According to DFT-PBEsol, orthorhombic Pt<sub>4</sub>GeSi<sub>3</sub> (space group Pmc2<sub>1</sub>) has a lattice constant a of 3.624 Å, a lattice constant b of 11.94 Å and a lattice constant c of 5.627 Å. According to PBE+SOC, the (110) surface of TaNbC2 (space group P4/mmm) (6.7 Å film) has a work function of 3.44 eV. At the rSCAN level, hexagonal BeTiB (space group P-6m2) shows a density of states within about 0.2 eV of the Fermi level of 0.367 states/eV per atom and a mean Fermi velocity of 5.113 10⁵ m/s. According to HSE06@PBE, trigonal Zn<sub>3</sub>SeTe<sub>2</sub> (space group P3m1) has a calculated band gap of 1.41 eV. According to DFT-PBE, the (1 0 1) face of C16 Zr<sub>2</sub>Ni (6.1-Å-thick slab) has a density of states within about 0.2 eV of the Fermi level of 1.265 states/eV per atom. At the revTPSS level, the (0001) face of trigonal tellurium (6.0-Å-thick slab) shows a surface energy of 0.23 J/m². According to DFT-PBE, a (001) film of HfZrSi2 (about 12 Å thick (on the ordered crystal's own axes), with Sc for the outermost Zr) has a calculated band gap of 0.00 eV. At the DFT-PBE level, W<sub>Ti</sub> (next to 1 C and 5 N) in tetragonal Ti<sub>5</sub>C<sub>2</sub>N<sub>3</sub> (space group I4/mmm) (x_W = 10%) shows a lattice constant a of 3.031 Å, a lattice constant c of 21.48 Å, a mean distance from the doped site to its 6 nearest neighbours of 2.150 Å and a change in volume per atom of 0.547 %. According to r²SCAN+D3(BJ), a nanosheet of tetragonal aurous bromide (AuBr) (space group P4<sub>2</sub>/ncm) (2 layers thick) has an ionization energy of 5.50 eV. According to DFT-PBEsol, the (11-20) face of rhombohedral Mn<sub>2</sub>STe (space group R3m) (8.3-Å-thick slab) has a largest spin moment on one atom of 4.764 μB. According to PET-OMat-S+D3(BJ) (machine-learned potential), Nb<sub>Hf</sub> in tetragonal hafnium titanate (HfTiO<sub>4</sub>) (space group I-4m2) (substituted fraction x = 1/5) has a substitution energy of 3.29 eV. At the DFT (LDA) level, a film, in (010) orientation, of titanium disilicide (TiSi<sub>2</sub>) (≈8-Å-thick layer) shows a density of states within about 0.2 eV of the Fermi level of 0.539 states/eV per atom. According to DFT-PBE, NaLi5MnCl8 (space group Immm) has a mean distance from Li to its 6 nearest neighbours of 2.623 Å. At the PBE+D3(BJ) level, a sheet of WMoSSe3 (space group Cm) (1 layer) shows a cleavage energy of 0.56 J/m². According to PW91, a (10-10) film of TaNbN2 (about 10 Å thick, with P for the outermost N) has a density of states within about 0.2 eV of the Fermi level of 0.467 states/eV per atom. At the DFT (LDA) level, the (001) surface of Nb3N5 (space group Cmcm) (10.3 Å film) shows an ionization energy of 4.94 eV. According to DFT (LDA), the (1 0 0) face of tetragonal PtCdPb (space group P4/nmm) (14.2-Å-thick slab) (remark: doubtful: the k-mesh, or the interpolation on it, may be too coarse) has a density of states at the Fermi level of 0.483 states/eV per atom. At the HSE06+D3(BJ)-ATM level, v<sub>O</sub><sup>0</sup> (next to 3 La, 3 Lu and 6 O) in trigonal La<sub>2</sub>Y<sub>2</sub>Lu<sub>2</sub>O<sub>9</sub> (space group P3m1) (45-site supercell) shows a calculated widest gap near the Fermi level of 2.788 eV and a calculated gap between filled and empty levels of 1.873 eV. When ZnTe (zincblende, F-43m) is measured, the electron affinity is 3.53 eV. At the HSE06@PBE level, the (10-10) surface of ZnTe (space group P6422) (6.2 Å film) shows an electron affinity of 3.56 eV. As measured, KF (Fm-3m) has a band gap of 11.0 eV. At the GLLB-SC level, cubic potassium fluoride (KF) (space group Fm-3m) shows a calculated band gap of 12.27 eV. At the DFT-PBEsol level, rhombohedral ScZnInO<sub>4</sub> (space group R3m) shows a lowest optical phonon at the zone centre (negative if imaginary) of 78.85 cm⁻¹ and a mean electronic relative permittivity of 4.652. At the DFT-PBEsol level, the (1 0 0) face of γ-TaNO (18.7-Å-thick slab) shows an ionization energy of 6.87 eV. According to DFT (LDA), a nanosheet of aluminium nitride (AlN) has a mean in-plane Young's modulus of the sheet of 115.4 N/m. According to CHGNet 0.3.0 (machine-learned potential), the (1 1 0) face of L21 Ni<sub>2</sub>MnSn (6.4-Å-thick slab) has a surface energy of 0.79 J/m². At the DFT (r2SCAN) level, Ga<sub>Mg</sub> in cubic Mg<sub>3</sub>ZnO<sub>4</sub> (space group Pm-3m) (substituted fraction x = 1/12) shows a calculated widest gap near the Fermi level of 2.474 eV and a calculated gap between filled and empty levels of 0.000 eV. According to LAK, the (1 0 0) face of tetragonal In<sub>3</sub>AsSb<sub>2</sub> (space group I-4m2) (6.8-Å-thick slab) (remark: doubtful: it includes the strain energy of another functional's geometry) has a surface energy of 0.48 J/m². According to DFT-PBE, hexagonal zirconium(III) nitride (ZrN) (space group P6<sub>3</sub>/mmc) has a density of states within about 0.4 eV of the Fermi level of 0.271 states/eV per atom. According to DFT-PBE, the (100) surface of Sr2HfTiO6 (space group I4/m) (8.4 Å film) has an electron affinity of 3.19 eV. According to DFT-PBEsol, Bi<sub>Ge</sub> (4-fold site) in orthorhombic Ge<sub>3</sub>Si<sub>3</sub>N<sub>8</sub> (space group Imm2) (substituted fraction x = 1/6) has a substitution energy of 4.74 eV. At the DFT-PBEsol level, monoclinic InAl<sub>4</sub>BN<sub>6</sub> (space group Cm) shows a volume of 10.4 Å³ per atom. At the DFT-PBE level, Se<sub>P</sub> in rhombohedral Hg<sub>2</sub>PI (space group R3m) (x_Se = 14.3%) (remark: doubtful) shows a density of states within about 0.4 eV of the Fermi level of 0.133 states/eV per atom. According to vdW-DF-cx, rhombohedral MgZnTi<sub>2</sub>O<sub>6</sub> (space group R3) (remark: doubtful: it includes the strain energy of another functional's geometry) has an energy of mixing from ZnTiO3 and MgTiO3 in the R-3 structure of -2.573 meV/atom.